| Crystal | Space group | System | Theory | Surface energy [J/m2] |
|---|---|---|---|---|
| La11Y12SbO24(O2)12 | Cm | (11-1) surface | DFT (r2SCAN) | 0.82 |
| triclinic HgAu4Pd7 | No. 2 | (001) surface plane | RPBE | 0.81 |